First-principles data

Crystal, Symmetry, Theory, Result
Rb3La2Ta3O12, R3m, r²SCAN, density 7.02 g/cm³; cohesive energy 6.45 eV/atom
ScZrSi2, P21/m, r²SCAN, density 4.48 g/cm³; energy above competing phases 6 meV/atom; cohesive energy 5.68 eV/atom; states at Fermi level 0.36 per eV per atom